{"compound": "In3SnO6 (indium tin oxide)", "space_group": "#5", "system": "no spin", "method": "r2SCAN+rVV10", "calculated band gap [eV]": 0.34}